{"compound": "Mo2WSe6", "space_group": "P-6m2", "system": "(0001)-plane biaxial strain: +3%", "method": "PET-OMAD-S+D3(BJ) (machine-learned potential)", "volume [Å³ per atom]": 20}
{"compound": "CaCd3O4", "space_group": "Cmmm", "system": "(001)-plane biaxial strain: -0.5%", "method": "MS-B86bl", "volume [Å³ per atom]": 14}